Computed values

Calculations on the Ga-Zn pair ($\mathrm{Ga_{Zn}}$–$\mathrm{Zn_{Ga}}$) in ZnGaInO$_4$ [P2/m, #10] (Ga/Zn order: rows, net charge: +1, spin: 1/2, symmetry: ~C1) with DD-PBE0 on HSE06 geometries yield a total spin population on the Ga atoms of -0.01 electrons, a total spin population on the In atoms of 0.00 electrons, a total spin population on the O atoms of 1.00 electrons and a total spin population on the Zn atoms of 0.02 electrons.